| Formula | Space group | System | Functional | Shortest distance from Sn to the nearest Sn [Å] | Shortest distance from Sn to the nearest Ti [Å] | Shortest distance from Sn to the nearest Si [Å] | Shortest distance from Ti to the nearest Ti [Å] | Shortest distance from Ti to the nearest Si [Å] | Shortest distance from Si to the nearest Si [Å] |
|---|---|---|---|---|---|---|---|---|---|
| orthorhombic TiSi₂ | Fddd | randomly distributed Sn_Si substitutional defects, 2.9 per 100 lattice sites, or 4% of the Si sites | GGA-PBEsol | 2.74 | 2.61 | 2.57 | 3.01 | 2.48 | 2.43 |